DFT results

Compound	Space group	Case	Method	Remark	Result
bare TiN(100) slab	-	reaction MoCp2H2 → C10H11Mo* + H* (by C-H scission, with the H going to the surface's N; MoCp2H2 = bis(cyclopentadienyl)dihydridomolybdenum), 1.16 nm² cell	r2SCAN+rVV10	not checked against measurements	reaction energy to the adsorbed products, relative to the separated reactants -1.12 eV
Ca + As system (two neutral atoms in free space)	-	lowest electronic state found, classical scattering by the repulsive part of the potential, Ca striking As at rest, by laboratory energy	scalar-relativistic r2SCAN	not checked against measurements	S$_n$ at 153 eV 272 eV Å²; S$_n$ at 460 eV 481 eV Å²; S$_n$ at 1535 eV 783 eV Å²; S$_n$ at 4605 eV 1160 eV Å²
the gas-phase protolysis Cu(Me-amd) + HCl → CuCl + HMe-amd	-	HMe-amd: N,N'-dimethylacetamidine, Me-amd: N,N'-dimethylacetamidinate	collision theory for hard spheres 5 Å across	not checked against measurements; no saddle was found, and the real rate may be far lower; the pair may be trapped as a complex	log10 of an upper limit on the rate constant (cm³ molecule⁻¹ s⁻¹) at 100 °C in the high-pressure limit -9.4; log10 of an upper limit on the rate constant (cm³ molecule⁻¹ s⁻¹) at 200 °C in the high-pressure limit -9.3; log10 of an upper limit on the rate constant (cm³ molecule⁻¹ s⁻¹) at 300 °C in the high-pressure limit -9.3; log10 of an upper limit on the rate constant (cm³ molecule⁻¹ s⁻¹) at 400 °C in the high-pressure limit -9.3
gas-phase DI process e⁻ + CF$_3$CH$_2$OCF$_2$CHF$_2$ → 2e⁻ + CF$_3$CH$_2$OCF$_2$⁺ + CHF$_2$	-	parent molecule: 1,1,2,2-tetrafluoroethyl 2,2,2-trifluoroethyl ether	ωB97M-V//ωB97X-D3(BJ)	-	thermodynamic energy threshold E$_{thr}$ at 0 K 11.56 eV
a-InGaZnO (In:Ga:Zn = 1:2:1)	-	Zn atom (bonded to 5 O; 2.67 Å from the defect) at interstitial H (charge +1; as a hydroxyl; nearest metals Ga at 2.4 Å, Zn at 2.7 Å, In at 2.7 Å, Ga at 2.8 Å and In at 3.0 Å)	DFT (r2SCAN)	such values missed their lab check; a learned potential made the glass; the sign means little, as η is near 1	⁶⁷Zn quadrupolar coupling constant C_Q 15.0 MHz; quadrupole asymmetry parameter η 0.90
ZrO$_2$($\bar{1}$11) (monoclinic, hydroxylated, bridging OH at 4.5 nm⁻²)	-	surface Zr atom (bonded to 6 O, and to Cl of the adsorbate; 1.6 Å below the adsorbate-free surface's top heavy atom; one of 2 alike) beside the adsorbed product of the step O-H* + SiCl4 → O-SiCl3* + HCl, coverage 0.75 per nm²	r2SCAN ΔSCF on r2SCAN+rVV10 geometries	its lab check passed, but had no case like this; its calibration, in a metal, may not carry over; the product may have lower forms; less sure for a transition metal in a compound	Zr 3d5/2 XPS binding energy referred to the vacuum level of the surface before adsorption and calibrated to a single measured peak 186.09 eV
gas-phase dissociative electron attachment e⁻ + Co(MeCp)H → CoH + MeCp⁻	-	-	r2SCAN-D4//ωB97X-D3(BJ)	not checked against measurements	thermodynamic energy threshold E$_{thr}$ at 0 K 1.68 eV
CH$_3$C(CH$_2$)CH$_3$ transfer from adsorbed Ta(CH$_3$C(CH$_2$)CH$_3$)(CH$_3$)$_3$Cl to the Al-terminated Al$_3$Ta(110) surface to leave adsorbed Ta(CH$_3$)$_3$Cl	-	-	rev-vdW-DF2	-	r(Ta···C) of the scissile bond in the transition structure 3.94 Å; abs(ν$_{imag}$) at the TS, rigid slab 66 1/cm; net adsorbate charge at the transition state from Bader analysis -2.41 e; ΔZPE‡ (forward) -0.05 eV
InGaZnO$_4$	P2/m	missing indium atom neighboring aluminum incorporated on the zinc sublattice, with its cations ordered, in its lowest form at each charge	DD-r2SCAN	not checked against measurements	relaxation volume in charge state -1 with the Fermi level at the valence band maximum -3.3 Å3; defect relaxation volume in charge state -1 at E$_F$ = E$_{CBM}$ -6.9 Å3
yttrium-doped tetragonal Hf$_{0.5}$Zr$_{0.5}$O$_2$ (space group P42/nmc) with Y on 18.8% of its cation sites and compensating vacancies on 4.69% of its O sites	-	stress-free, one quasi-random Hf13Zr13Y6O61 cell	HSE06 on r2SCAN+rVV10 geometries	the same calculation in r2SCAN+rVV10 missed its lab check; the polar phase is strongly distorted; a more distorted form of the stress-free polar phase is lower; the tetragonal cell is distorted, and is tetragonal only on average; nearer to cubic than to tetragonal	energy relative to the polar orthorhombic Pca2_1 phase -69.5 meV per formula unit
monoclinic HfO2	P21/c	Sn on Hf's site, net spin 0 μB at charge 0 and 1 μB at charge -1	HISS	one charge is never the lowest (negative U); the host also self-traps holes; such values missed their lab check	emission bandwidth at 0 K for hole capture by a center of charge -1 0.66 eV
CHCHCHCCCHO adsorbed on Ru(10-11)	-	-	r2SCAN+rVV10//rev-vdW-DF2	the same calculation in rev-vdW-DF2 missed its lab check	formation energy taking CH$_4$(g), H$_2$O(g) and H$_2$(g) as reference states 5.44 eV
an O vacancy near the interface of amorphous HfO2 on amorphous InGaZn4O7	-	5.1 Å into the amorphous InGaZn4O7 from interface 2, at a site bonded to 2 Ga + 2 Zn	hybrid DFT (HSE06)	one site in one model; one charge is only metastable; the defect moves or rebonds away from this site; a lower structure may be missing; this method missed its lab check	trap energy E$_T$ − E$_V$ for the +2/+1 transition, with respect to the a-InGaZn$_4$O$_7$ valence band 4.37 eV; (+2/+1) charge transition level below the CBM of amorphous InGaZn$_4$O$_7$ -1.89 eV; trap energy E$_T$ − E$_V$ for the +2/+1 transition, with respect to the a-HfO$_2$ valence band 4.40 eV; (+2/+1) charge transition level below the CBM of amorphous HfO$_2$ 1.16 eV
the aqueous reaction NH3 + GeH2(GeH3)2 → H2 + GeH(NH2)(GeH3)2	-	undissociated molecules at 1 mol/L in pure water, no explicit solvent	DLPNO-CCSD(T)/CBS//B3LYP-D4 plus ωB97M-V/SMD solvation	checked against only a few measurements	free-energy change ΔG from reactants to products at 25 °C 34.3 kJ/mol
a-InGaZnO (In:Ga:Zn = 1:3:6)	-	Zn atom (bonded to 5 O; 2.45 Å from the defect) at interstitial H (charge -1; as a hydroxyl; nearest metals Zn at 2.5 Å, Zn at 2.6 Å, Zn at 2.7 Å, Ga at 2.8 Å and Ga at 2.8 Å)	LAK on r2SCAN geometries	such values missed their lab check; a learned potential made the glass; metals trap two of the electrons, and in HSE06 such forms are almost never as stable as charge +1	⁶⁷Zn quadrupolar coupling constant C_Q 12.1 MHz
a-InGaZnO (In:Ga:Zn = 5:1:6)	-	O atom (bonded to 4 In; 3.49 Å from the defect) at an O vacancy (charge +2; the missing O was bonded to 3 In and 1 Zn; nearest metals In at 2.4 Å, In at 2.5 Å, Zn at 2.7 Å, In at 2.9 Å and Zn at 3.1 Å)	DFT (r2SCAN)	such values missed their lab check; a learned potential made the glass	¹⁷O C_Q 2.31 MHz; quadrupole asymmetry parameter η 0.24
gaseous SnFBr2	-	name: dibromofluorotin	ωB97M-V without VV10//ωB97X-D3(BJ)	-	permanent dipole moment 2.29 D
amorphous In-Ga oxide (In:Ga = 3:1)	-	O atom (bonded to 4 In; 3.16 Å from the defect) at an O vacancy holding one H (charge +1; as H on metal; the missing O was bonded to 2 In and 1 Ga; nearest metals Ga at 1.8 Å, In at 2.6 Å, In at 2.6 Å, Ga at 2.9 Å and In at 3.6 Å)	DFT (r2SCAN)	such values missed their lab check; a learned potential made the glass	¹⁷O C_Q -3.91 MHz; quadrupole asymmetry parameter η 0.51
amorphous form of Ga$_2$O$_3$	-	O atom (bonded to 3 Ga; 4.00 Å from the defect) at an O vacancy holding one H (charge -1; as H on metal; the missing O was bonded to 3 Ga; nearest metals Ga at 1.6 Å, Ga at 1.9 Å, Ga at 2.4 Å, Ga at 3.2 Å and Ga at 3.5 Å)	DFT (r2SCAN)	not checked against measurements; a learned potential made the glass; metals trap two of the electrons, and in HSE06 such forms are almost never as stable as charge +1; without the cell's charged background, about 0.2 eV higher per unit of positive charge; with the core hole its sign may differ	ΔE$_B$(O 1s, initial state) with respect to the pristine-film O average 0.02 eV; change in the atom's initial-state O 1s binding energy on introducing the defect -0.21 eV
Si-rich hydrogenated amorphous silicon nitride (a-SiN:H, 13 at.% H, Si$_{52}$N$_{56}$H$_{16}$ supercell)	-	reaction Si-Si + HF → Si-F + H-Si of one molecule with one Si-Si bond, at one 2.6 Å bond picked for a low transition state, with the attacked Si bonded to 2 N and 2 Si, and the leaving Si to 1 N and 3 Si at angles of 109°, 112° and 126° to the bond, with the molecule beside it, before it reacts	r2SCAN+rVV10	the glass is a bond-switching model	distance of the leaving Si from the Si under attack 2.59 Å; Si–F distance (attacked atom to the molecule's F) 3.55 Å; F(molecule)–H(transferred) distance 0.98 Å; Si(leaving)–H(transferred) distance 3.98 Å
unpassivated W(110) surface	-	reaction AlMe3 → AlMe2* + Me* (dissociative adsorption), 1.13 nm² cell	r2SCAN+rVV10	-	change in zero-point energy on adsorption, before reaction 0.00 eV; zero-point vibrational contribution to the energy of reaction, with the separated reactants as the zero of energy and the product as the final state -0.02 eV
AlCl3 on the 0.5 ML threefold-O (2×1) precovered Mo(110) surface	-	non-dissociative adsorption, θ = 0.89 nm⁻²	r2SCAN+rVV10	at best metastable, as a reacted form is lower in r2SCAN+rVV10	shortest bond length between an Cl atom of the adsorbate and an Mo atom of the surface 2.68 Å; shortest bond length between an Al atom of the adsorbate and an O atom of the surface 1.78 Å; largest change in Al–Cl bond distance upon adsorption 0.138 Å
SrAu$_5$	P6/mmm	-	DFT (r2SCAN)	not checked against measurements	EPC constant λ 0.496; electron–phonon transport coupling parameter λ$_{tr}$ for current along a 0.534; transport electron-phonon coupling constant λ$_{tr}$ along c 0.468; ω$_{ln}$ (log-averaged phonon frequency) 5.95 meV
pristine (111) facet of bixbyite-phase Y$_2$O$_3$	-	etch step HCl(g) → Cl (on 3 Y) + H (on 1 O) (HCl splitting its H-Cl bond, starting over Y and O), 1.94 nm² cell	RPBE//r2SCAN+rVV10	not checked against measurements	ΔE$_{rxn}$ from isolated reactants to product -2.68 eV
H-covered 4H-SiC(0001) with one adatom bound to each topmost Si	-	etch step (*C)3SiH + CF3(g) → (*C)3Si• + CHF3(g) (CF3• taking H), 0.98 nm² cell	r2SCAN+rVV10	on the hexagonally stacked one of this polytype's two terraces	change in zero-point energy from the adsorbed reactant to the transition state -0.09 eV; zero-point energy correction to the TS energy with respect to the isolated reactants -0.08 eV; change in zero-point energy upon adsorption, before reaction 0.01 eV; ZPVE term in ΔE$_r$ (sep. reactants → sep. products) 0.11 eV
amorphous In-Ga-Zn oxide (In:Ga:Zn = 5:1:3)	-	H atom (neighbours Zn at 1.64 Å (which has 3 O), In at 2.33 Å (5 O); nearest O at 2.73 and 2.73 Å) at an O vacancy holding one H (charge +1; as H on metal; the missing O was bonded to 2 In and 2 Zn; nearest metals Zn at 1.7 Å, In at 2.5 Å, In at 2.7 Å, Zn at 2.8 Å and Ga at 3.1 Å)	LAK on r2SCAN geometries	such values missed their lab check, which had only other elements; a learned potential made the glass; includes a lasting rearrangement of the glass	²H C_Q 0.048 MHz; quadrupole asymmetry parameter η 0.02
amorphous SiO$_2$ (OH/Si = 1/6, modeled as Si$_{36}$O$_{75}$H$_6$)	-	reaction Si-O + HCl → Si-Cl + H-O of one molecule with one Si-O bond, mean over 3 typical bonds	r2SCAN on r2SCAN+rVV10 geometries	the same calculation in r2SCAN+rVV10 missed its lab check on reaction energies; the glass is a bond-switching model; at some sites the attacked bond doesn't fully break; at some sites it includes a lasting rearrangement of the glass	energy change on reaction, starting from the free gas and the gas-free glass (negative when favoured) 0.99 eV
CuAu-type In$_{0.5}$Ga$_{0.5}$As	-	interstitial lithium diffusion, an ordered alloy, path: the lowest for long-range travel within one plane, charge +1	DFT (PBEsol)	a rival form or path lies close; not checked against measurements	activation volume for migration (positive when the barrier increases with pressure) 2.2 Å3; ∂E$_m$/∂ε$_{biax}$ in the (001) plane, tensile strain positive -10 meV/%; (∂E$_m$/∂ε)_min over orientations, uniaxial stress along [100] in the tetragonal setting, tension positive -7 meV/%; highest slope of migration energy versus tensile strain among orientations, uniaxial stress along [100] (tetragonal axes) -2 meV/%
a-InGaZnO (In:Ga:Zn = 2:1:1) with one O atom replaced by N	-	at an O site originally bonded to Ga at 1.79 Å, Zn at 1.93 Å, In at 2.08 Å	HSE06 (relaxed in HSE06)	a learned potential made the glass; not checked against measurements, and a related check on crystals missed; one site in one model	effective correlation energy U 0.49 eV
fluorite-type ZrH$_2$	-	r2SCAN structure	r2SCAN + Boltzmann transport with a constant mean free path	this method missed its lab check; the lattice has imaginary phonons at 295 K in one or more functionals	295 K ordinary Hall coeff. (low field, − for electrons, + for holes) -1.43 ×10⁻¹⁰ m³/C
Al	Fm-3m	Mn-N pair (Mn on Al's site and interstitial N), 108-site supercell, 3.43 Å apart, sharing 2 host neighbours, N beside 4 Al	DFT (r2SCAN)	-	change in relaxation volume upon pair formation 0.9 Å3; largest shift in position of any host atom 0.16 Å; QTAIM atomic charge q(Mn) -0.37 e; minimum Mn-Al distance 2.73 Å; displacement of Mn from the ideal lattice site 0.08 Å; QTAIM atomic charge q(N) -2.46 e
gas-phase electron-impact dissociative ionization CCl$_2$I$_2$ + e⁻ → I⁺ + CCl$_2$I + 2e⁻	-	-	ωB97M-V//ωB97X-D3(BJ)	-	thermodynamic energy threshold E$_{thr}$ at 0 K 11.87 eV